DFT results

Ta2WMn (No. 123) / PBEsol+SOC / density of states within about 0.2 eV of the Fermi level: 0.572 states/eV per atom
RuIr3(110) slab (No. 123), 3.8 Å film / PBEsol+DMFT / largest lasting moment of a d shell in the paramagnet: 0.347 μB / largest instantaneous moment of a d shell: 1.651 μB / mass enhancement of the quasiparticles: 1.107
Zr2Pt2GaBi (I-42d) / r2SCAN+rVV10 / volume: 21 Å³/atom
potassium dititanate (K2Ti2O5) (No. 12), (010) face, 7.5 Å film / HSE06 / surface energy: 0.5 J/m2
Nb4NiPt3 (No. 42) / PET-OMat-S (machine-learned potential) / volume: 16 Å³/atom
Ba2Ag2AsSb (No. 187), neutral As vacancy, 24-atom cell, from the pure elements / MS-B86bl (remark: doubtful: it includes the strain energy of another functional's geometry) / formation energy: 2.9 eV
Mg2Sn5 (No. 127), substitutional Pb impurity at the Sn site (site 1 of 2), 10% Pb / r2SCAN+rVV10 (remark: doubtful) / density of states within about 0.4 eV of the Fermi level: 0.420 states/eV per atom
Sc5Ge3 (No. 193), substitutional W impurity at the Sc site (8-fold site), 1 in 20 / WC (remark: doubtful: it includes the strain energy of another functional's geometry) / substitution energy: 1.8 eV
Mg4Zn3(0001) slab (No. 176), 4.6 Å film / optB88-vdW (remark: doubtful: it includes the strain energy of another functional's geometry) / surface energy: 0.9 J/m2
Ca5Ag4Zn, (101)-oriented slab, about 7 Å thick ({510} on the underlying cubic axes), with Li for the outermost Ag / r2SCAN / work function: 2.8 eV
trigonal silver fulminate (AgNCO), substitutional Ge impurity at the C site, 1 in 6 / HSE06 (remark: doubtful: the cell isn't fully relaxed) / calculated widest gap near the Fermi level: 2.907 eV / calculated gap between filled and empty levels: 2.907 eV
Ni6AgS8 (R-3), neutral S vacancy (next to 1 Ag and 3 Ni), 30-atom cell, from the pure elements / SOGGA (remark: doubtful: it includes the strain energy of another functional's geometry) / formation energy: 1.3 eV
Li3RuO4 (No. 13), neutral O vacancy (next to 4 Li and 2 Ru), 32-atom cell / vdW-DF2 / net spin moment of the cell: 0.000 μB / largest spin moment on one atom: 1.790 μB
Pt4SSe5Te2 (No. 156), substitutional As impurity at the Se site (site 1 of 5), 1 in 15 / rVV10 / substitution energy: 0.1 eV
Zn2ZrF8 (C2/m), (001) surface, 8.5 Å film / vdW-DF3-opt2 / ionization energy: 8.6 eV
NiTi(001) slab (No. 11), 9.3 Å film / WC (remark: doubtful: it includes the strain energy of another functional's geometry) / surface energy: 1.9 J/m2
RbK2ReO4 (No. 82) / SCAN+rVV10 (remark: doubtful) / hole mass (harmonic mean over directions): 4.807 m_e
Cd6S5Se (P1) / PBEsol0 / calculated widest gap near the Fermi level: 2.558 eV / calculated gap between filled and empty levels: 2.558 eV
V3Rh2 (No. 139) / PBEsol / formation energy: -0.3 eV/atom
Nb3WC4(11-20) slab (No. 166), 6.3 Å film / r2SCAN+SOC (remark: doubtful: it includes the strain energy of another functional's geometry) / surface energy: 2.9 J/m2
Pt3Au12Ag (P4/mmm), Zn substituting for Au (site 4 of 5), 1 in 24 / PBEsol / density of states within about 0.4 eV of the Fermi level: 0.336 states/eV per atom
Ti4Mo3 (C2/m), (110) surface, 8.0 Å film / r2SCAN+SOC / work function: 3.5 eV
TiPdZn2 (No. 216), neutral antisite Pd on the Zn sublattice (next to 4 Pd and 4 Zn), 32-atom cell / MS-B86bl / density of states within about 0.4 eV of the Fermi level: 0.537 states/eV per atom
Fe4Pt2Pd2Ni(100) slab (No. 12), 5.4 Å film / r2SCAN / density of states within about 0.2 eV of the Fermi level: 0.687 states/eV per atom / spin polarisation near the Fermi level: -57.67 % / largest spin moment on one atom: 3.317 μB